DFT results

Compound & Case & Method & r(V-O) [Å] & min. V-C distance (centre to ligand) [Å] & Longest V–C distance from the central atom to a ligand [Å] & min ∠C-V-C [degrees] & Maximum C–V–C valence angle [degrees] & Smallest carbon–vanadium–oxygen angle [degrees] \\
\hline
gaseous V(O)Et3⁻ & doublet, anion of: triethyloxovanadium & ωB97X-D3(BJ) & 1.601 & 2.084 & 2.115 & 101 & 113 & 105 \\